Simulation summary

MgCdSSe (P3m1, No. 156), ε_biax = -1.6% in the (10-10) plane by r²SCAN => static dielectric constant 7.8
K2NaCl3 (P-3m1, No. 164), ε_biax = +1.5% in the (0001) plane by GGA-PBEsol => static dielectric constant 6.0
Ga5BP6 (Cm, No. 8) by GGA-PBEsol => static dielectric constant 12.7
HfSiO4 (Cmmm), on the lattice of TiSiO4 by GGA-PBEsol => static dielectric constant 16.6; vs experiment: unstrained HfSiO4 (amorphous): static permittivity = 11